Calculated properties

amorphous SiO2 with 4.1 OH per nm², carrying the product of Ru(chd)(CO)3 → Ru(chd)(CO)2* + CO, reaction Ru(chd)(CO)2* + H2 → RuH(CO)2(chd·H)*, A = 1.45 nm², P = 10 Pa; transition-state theory on optB88-vdW//r²SCAN+rVV10 (remark: not checked against measurements; one patch of a glass that a learned potential made; the precursor's own reaction is doubtful; the slab has a lower form; with estimated vibrations); log10 of the rate constant of the reaction from the adsorbed state in s⁻¹ (250 °C): -3.8
Si₃N₄ (amorphous, 4.3 F and 4.3 NH per nm² of surface), reaction F* + HfCl4 → Cl* + HfFCl3, A = 1.16 nm², P = 10 Pa; transition-state theory on HSE06-D3(BJ)//r²SCAN+rVV10 (remark: r2SCAN+rVV10 missed its lab check on sticking probabilities; its edge-sharing tetrahedra may be unusually reactive; one patch of a glass that a learned potential made; the slab has a lower form); log10 of the rate constant of the reaction from the adsorbed state in s⁻¹ (250 °C): 1.2
amorphous HfO₂ with 6.7 OH/nm², reaction O-H* + HfI4 → O-HfI3* + HI at a full inhibitor layer of (dimethylamino)trimethylsilane (bound by SiMe3(NMe2) + H* → SiC3H9* + C2H7N; 2.5 per nm²), A = 1.19 nm², P = 10 Pa; transition-state theory on optB88-vdW//r²SCAN+rVV10 (remark: not checked against measurements; one patch of a glass that a learned potential made; with estimated vibrations); log10 of the rate constant of the reaction from the adsorbed state in s⁻¹ (250 °C): -0.7
amorphous Al₂O₃ with 7.2 OH/nm², reaction Mo(CO)6 → Mo(CO)5* + CO at a full inhibitor layer of HCOOH (bound by HCOOH + OH* → CHO2* + H2O; 4.5 per nm²), less one molecule per cell,, A = 1.11 nm², P = 10 Pa; transition-state theory on ωB97M-V//r²SCAN+rVV10 (remark: not checked against measurements; one patch of a glass that a learned potential made; the slab has a lower form; with estimated vibrations); log10 of the rate constant of the reaction from the adsorbed state in s⁻¹ (250 °C): 0.2
bare Ru(0001) surface, reaction [C4H7O]* + Hf(NMe2)4 → NMe2* + [C4H7O]Hf(NMe2)3* (Hf(NMe2)4 = tetrakis(dimethylamido)hafnium) at a full inhibitor layer of butanal (bound by butanal → C4H7O* + ½ H2; 3.8 per nm²), A = 1.57 nm², P = 10 Pa; transition-state theory on rev-vdW-DF2//r²SCAN+rVV10 (remark: not checked against measurements; from a constrained structure, not a true saddle; with estimated vibrations); log10 of the rate constant of the reaction from the adsorbed state in s⁻¹ (250 °C): -5.0